At the VASP (PBEsol with hybrid band edges) level, GaAs with 45% GaP, doped with 10^18.2 cm⁻³ Mg, grown at 1000 °C with anion share 0.5 shows a base-10 logarithm of the hole concentration per cm³ of 18.12, a log10 of the number of compensating elementary charges per cm³ of 15.34, a log10 dopant solubility [cm^-3] of 18.81 and a solute supersaturation Δμ of -0.305 eV.

At the r2SCAN+U fit to orders, Monte Carlo level, cubic MnSrO3 (transition: Néel) shows an antiferromagnetic ordering temperature T_N by total-energy mapping of 159 K. As measured, it has a Néel temperature of 233 K (cubic perovskite).

At the GGA-PBEsol level, W2TbSi2C (space group P4/mmm, #123) shows a density of 10.71 g/cm³ and a total DOS at the Fermi energy of 0.40 per eV per atom.

At the r2SCAN+rVV10 level, Pb(OH)2 (space group P21/m) shows a density of 6.87 g/cm³ and an E_coh per atom of 3.80 eV/atom. When Pb(OH)2 (phase not stated) is measured, the density is 5.69 g/cm³.

According to r2SCAN+rVV10, the ThGeS (001) surface (space group I4/mmm, #139) has a work function φ of 4.1 eV.

At the DFT code (PBE-D4) level, Cu on Al in CHA-type silica with 2 Ge shows a magnitude of the CO adsorption energy of 144 kJ/mol, a magnitude of the N2 adsorption energy of 65.5 kJ/mol, a magnitude of the CO2 adsorption energy of 40.5 kJ/mol and a largest free sphere diameter of 3.1 Å.

According to r2SCAN+rVV10, the GaMo3B3 (010) surface (space group Cmcm, #63) has a work function φ of 4.0 eV.

At the optB86b-vdW level, HfTeSe (space group P3m1, #156) shows a formation energy of -1.1 eV/atom.

According to HSE, RhSbF8 (space group P-1, #2) has a calculated direct band gap of 3.49 eV.

At the r2SCAN+rVV10 level, Lu3O3SCl (space group R-3m, #166) shows a density of 8.16 g/cm³, a formation energy ΔE_cp relative to the most competing phases of 0 meV/atom and an E_coh per atom of 6.83 eV/atom.

According to HSE, Mg3Bi2Cl12 (space group P312, #149) has a calculated bandgap energy of 4.6 eV.

According to GGA-PBEsol, AlIn3P4 on AlGa3As2Sb2 at −0.5% strain, anion first has an absolute strain in the barrier layer of 1.53 %.

According to HSE, ⅔ CH3 + ⅓ I on Si(111) at +1.5% strain has an IP of 4.89 eV and an electron affinity of 3.87 eV.

According to r²SCAN, a neutral Ti-site vacancy in Pt8Ti (space group I4/mmm, #139) (Ti-rich) has a defect formation enthalpy ΔH_f of 4.9 eV.

At the r²SCAN level, LaBaNaCl6 (space group P3, #143) shows a density of 3.61 g/cm³, a formation energy ΔE_cp relative to the most competing phases of 2 meV/atom and an E_coh per atom of 4.32 eV/atom.

At the RPBE level, the Ni3Np2As4 (001) surface (space group Pm, #6) shows an E_ads(H) from RPBE of -0.25 eV.